First-principles data

According to r2SCAN+rVV10, Ti3CTe3 (space group P21/m) has an interband part of Im ε(ω) at a photon energy of 3 eV of 12 and an interband part of Im ε(ω) at a photon energy of 5 eV of 8.6.
According to r2SCAN meta-GGA, BaIr2B2 (space group Fddd, no. 70) has an interband part of Im ε(ω) at a photon energy of 0.5 eV of 27, an interband part of Im ε(ω) at a photon energy of 0.75 eV of 19, an interband part of Im ε(ω) at a photon energy of 1 eV of 20, an interband part of Im ε(ω) at a photon energy of 1.25 eV of 17, an interband part of Im ε(ω) at a photon energy of 1.5 eV of 12 and an interband part of Im ε(ω) at a photon energy of 2 eV of 11.